Computed values

Formula & Space group & System & Theory & Remark & Result \\
\hline
Sc5Sb4Bi & Immm, orthorhombic & neutral missing Sc atom (site 1 of 3), 30-atom supercell, referenced to the pure elements & DFT-LDA & doubtful: it includes the strain energy of another functional's geometry & ΔEf 3.90 eV \\
YSi3 & I4/mmm, tetragonal & Sn substituting for Si (site 2 of 2), 1-in-24 replacement & r2SCAN meta-GGA & - & near-Fermi-level density of states (DOS, window half-width ≈ 0.4 eV) 0.345 states/eV per atom \\
BaOsBiO6 & P312, trigonal & neutral F interstitial, 27-atom supercell, referenced to the pure elements & r2SCAN meta-GGA & - & ΔEf -2.92 eV \\
chalcopyrite AgGaS2 (110) & - & slab thickness = 16.0 Å & DFT (PBEsol) & - & avg. NN distance rNN 2.313 Å; vertical distance between the film's topmost and bottommost nuclei 15.00 Å; minimum atomic pair distance r_min 2.168 Å \\